We ran DD-PBE0 on HSE06 geometries on a vacancy on the Al sublattice (V_{Al}) in alpha-Al₂O₃ (charge -2, spin 1/2, about C1 symmetry, nucleus: Al with 6 O at 1.84 to 1.99 Å, 1.99 Å from the atom with the most spin) (remark: the isotropic part lacks core polarization) and found that its isotropic ²⁷Al hyperfine coupling a is -12.1 MHz and its axial ²⁷Al hyperfine coupling b (A∥ = a + 2b) is 1.04 MHz.